DFT results

Ni3Cu intermetallic (space group I4/mmm), neutral boron interstitial, 32-atom cell
functional: r2SCAN meta-GGA
electronic DOS in a window of about ±0.4 eV centered on the Fermi energy: 0.985 states/eV per atom
spin polarization around the Fermi energy: -63.57 %
total spin magnetic moment of the cell: 11.88 μ_B
maximum site-projected spin moment: 0.653 μ_B

magnesium gallium oxide (Mg6GaO8) (space group Fm-3m), neutral magnesium vacancy defect, 30-atom cell
functional: vdW-DF-C09
electronic DOS in a window of about ±0.4 eV centered on the Fermi energy: 0.743 states/eV per atom

Bi7SbP6Se2 (space group Cm)
functional: DFT (PBEsol)
electronic DOS in a window of about ±0.4 eV centered on the Fermi energy: 0.397 states/eV per atom
excess enthalpy over a mechanical mixture of Pm Bi4P3Se and Pm Sb4P3Se: 2.635 meV per atom

barium lanthanum telluride (BaLaTe2) (space group P4/mmm), selenium dopant on a tellurium site (next to 4 Ba and 2 La), 1 in 16
functional: r2SCAN meta-GGA
electronic DOS in a window of about ±0.4 eV centered on the Fermi energy: 0.546 states/eV per atom

Sr3Sn4Sb (space group I4/mcm)
functional: DFT (PBEsol)
electronic DOS in a window of about ±0.4 eV centered on the Fermi energy: 0.488 states/eV per atom

ZrMoCN (space group P3), neutral Mo vacancy (6-fold site), 36-atom cell
functional: TPSS
electronic DOS in a window of about ±0.4 eV centered on the Fermi energy: 0.374 states/eV per atom

strontium palladium aluminum silicide (Sr2Pd3AlSi4) (space group P-4m2), neutral aluminum interstitial, 30-atom cell
functional: DFT (PBEsol)
electronic DOS in a window of about ±0.4 eV centered on the Fermi energy: 0.331 states/eV per atom

PdCoO2 delafossite, rhenium dopant on a cobalt site, 1 in 7
functional: DFT (PBEsol)
electronic DOS in a window of about ±0.4 eV centered on the Fermi energy: 0.420 states/eV per atom
spin polarization around the Fermi energy: 3.56 %
total spin magnetic moment of the cell: 2.185 μ_B
maximum site-projected spin moment: 1.178 μ_B